crystal, space group, functional, bulk modulus [GPa]
orthorhombic MoCoSi, No. 62, GGA-PBE, 243